Formula	Method	Result
C for Si in plane 1 (site 3, with 2 Y and 3 Si as neighbours) at a contact of amorphous Y0.33Si0.67 on Si, sample 2	HSE06 + spin-orbit coupling	energy of segregation from the bulk -0.238 eV; electron injection barrier shift -0.206 eV
S_Si at the a-Ti0.50(Si,Ge)0.50/Si0.5Ge0.5 contact (sample 11, plane 1, site 1, neighbours: 2 Ge, 2 Si)	r2SCAN (VASP, relaxed, force limit: 0.01)	energy of segregation from the bulk -1.45 eV; electron injection barrier shift -0.110 eV; volume expansion caused by the dopant -0.525 Å^3
Sb-for-Si substitution in layer 1 of a-Ti0.50Si0.50/Si interface sample 10 (site 2, NN: 2 Ti + 2 Si)	PET-MAD (a learned potential, unrelaxed)	energy of segregation from the bulk -1.12 eV
antimony dopant replacing germanium at site 3 of atomic plane 4 (coordinated by 1 Ge and 3 Si) at the interface between Si0.5Ge0.5 and amorphous Ti0.50(Si,Ge)0.50, sample 4	HSE06 (our DFT code, unrelaxed)	energy of segregation from the bulk -0.457 eV; electron injection barrier shift -0.635 eV